compound	space group	system	functional	calculated min. direct gap [eV]
AlO4V	P-421m, #113	at 12 GPa	PBE0	2.994